Calculated properties

When molybdenum (Mo) (Im-3m, No. 229) (constant hydrostatic P = −2 GPa, tension ∥ [100], other σ<sub>ij</sub> relaxed, σ and ε referenced to the state under P alone) is calculated with PBEsol, the true tensile stress (at 12.5% tensile strain) is 29.5 GPa, the true tensile stress (at 13.8% tensile strain) is 28.9 GPa and the true tensile stress (at 15% tensile strain) is 27.6 GPa.
We ran HSE06 on r2SCAN geometries on substitutional N on the Si site at the (4,2) single Shockley stacking fault on the (0001) plane in silicon carbide (SiC) (P6<sub>3</sub>mc, No. 186) (polytype 6H, Zhdanov numbers along the outward normal of the Si face, net charge +1) (remark: not checked against measurements) and found that its segregation energy (on the site nearest the fault plane, negative if bound, from the side of the polar fault on which the guest's energy is lower) is 0.106 eV and its segregation energy (on the lowest site near the fault, negative if bound, from the side of the polar fault on which the guest's energy is lower) is 0.054 eV.
When a Ga atom (bonded to 4 O; 3.89 Å from the defect) at an O vacancy (charge 0; the missing O was bonded to 1 In, 1 Ga and 1 Zn; nearest metals In at 1.9 Å, Zn at 2.0 Å, Ga at 2.0 Å, Zn at 3.2 Å and Zn at 3.3 Å) in amorphous In-Ga-Zn oxide (In:Ga:Zn = 1:1:4) is calculated with r2SCAN (remark: not checked against measurements; a learned potential made the glass; it may ionize in a larger cell; with the core hole its sign may differ), the initial-state Ga 1s binding-energy shift (relative to its element's mean in the defect-free film) is -0.12 eV and the initial-state Ga 1s binding-energy shift (relative to the same atom without the defect) is -0.03 eV.
We ran transition-state theory on optB88-vdW//r2SCAN+rVV10 on the reaction C5H13O3Si* + H2 → C5H14O3Si + H* at a full inhibitor layer of trimethoxy(propyl)silane (bound by Si(nPr)(OMe)3 + H* → SiC5H13O2* + CH4O; 2.5 per nm²) on a-HfO<sub>2</sub> slab with 6.7 surface OH per nm² (1.19 nm² surface unit cell, gas-phase pressure of 10 Pa) (remark: r2SCAN+rVV10 missed its lab check on layers' densities and losses; a higher saddle may lie on the way; an approximate top, which may be no true saddle; an unconfirmed saddle; one patch of a glass that a learned potential made; the loss may only thin the layer; the reference surface relaxed to a lower form; the saddle may be that of another motion; with estimated vibrations) and found that its log10 of the net rate per site in s⁻¹, ignoring competing reactions (150 °C) is -23.4, its log10 of the net rate per site in s⁻¹, ignoring competing reactions (250 °C) is -16.7, its log10 of the net rate per site in s⁻¹, ignoring competing reactions (350 °C) is -12.3 and its log10 of the net rate per site in s⁻¹, ignoring competing reactions (450 °C) is -9.4.
When Ni(dmap) adsorbed on Ni/Si-terminated NiSi(010) (axes b < a < c) (dmap: 1-dimethylamino-2-propoxide) is calculated with rev-vdW-DF2, the longest C-N bond length within the adsorbate is 1.50 Å.
We ran r2SCAN on O-deficient Sn-doped monoclinic ZrO<sub>2</sub> (P21/c), 6.25% of cations replaced by Sn and 3.12% of O sites vacant without charge compensation (zero pressure, one Zr<sub>30</sub>Sn<sub>2</sub>O<sub>62</sub> SQS) (remark: not checked against measurements) and found that its mean static permittivity (at fixed strain) is 21.5, its mean optical permittivity is 5.08, its lowest principal static permittivity (at fixed strain) is 17.9, its middle principal static permittivity (at fixed strain) is 22.6 and its highest principal static permittivity (at fixed strain) is 24.1.
When the gas-phase ion-pair formation e⁻ + AlMe2(SiH3) → AlMe2⁺ + SiH3⁻ + e⁻ is calculated with CCSD(T)//ωB97X-D3(BJ) (remark: not checked against measurements), the thermochemical threshold energy at 0 K is 7.83 eV.
We ran HSE06 on r2SCAN geometries on an O atom (neighbours Ga at 1.82 Å (which has 4 O), Ga at 1.86 Å (4 O), Zn at 1.98 Å (5 O); 3.28 Å from the defect) at an O vacancy (charge 0; the missing O was bonded to 2 In and 2 Zn; nearest metals In at 1.4 Å, Zn at 2.0 Å, Zn at 2.0 Å, Zn at 3.3 Å and Ga at 3.3 Å) in amorphous InGaZnO<sub>4</sub> generated with a cooling rate of 270 K/ps (remark: such values missed their lab check; a learned potential made the glass; the structure isn't a minimum in HSE06; includes a lasting rearrangement of the glass) and found that its quadrupole coupling C_Q of ¹⁷O is 4.76 MHz and its field-gradient asymmetry η is 0.66.
We ran harmonic transition-state theory on RPBE//rev-vdW-DF2 on the reaction H2* → 2 H* on Ir(111) precovered with 1.2 (MeCp) per nm² (1.61 nm² cell) (remark: a stray imaginary mode, so a lower structure may lie near; the saddle is mainly another motion than the bond's breaking) and found that its log10 of the forward rate constant in s⁻¹ (200 °C) is 10.1, its log10 of the forward rate constant in s⁻¹ (300 °C) is 10.5, its log10 of the forward rate constant in s⁻¹ (400 °C) is 10.8, its log10 of the backward rate constant in s⁻¹ (300 °C, per site at unit coverages) is 8.1 and its log10 of the reaction probability per collision from the gas (300 °C, if the layer doesn't block it) is -2.5.
We ran binary-encounter-Bethe (BEB) theory on Hartree-Fock orbitals with an ωB97M-V threshold on gaseous CFCl3 (name: trichlorofluoromethane) (remark: not checked against measurements) and found that its electron energy at the peak of the ionization cross section is 81 eV.
We ran PBE0-D3(BJ)//ωB97X-D3(BJ) on the dissociation of an isolated ZrClBr<sub>2</sub> molecule into ZrClBr and Br⁻ upon capture of a free electron (remark: not checked against measurements) and found that its thermochemical threshold energy at 0 K is 1.29 eV.
We ran HSE06 on an O vacancy with added N near the interface of amorphous Al2O3 on amorphous InGaZn4O7 (6.4 Å into the amorphous InGaZn4O7 from interface 1) (remark: one site in one model; shallow levels aren't counted; includes a wider rearrangement of the stack) and found that its stable charge with the Fermi level at the VBM of amorphous InGaZn4O7 is 3 e and its stable charge with the Fermi level at the CBM of amorphous InGaZn4O7 is -1 e.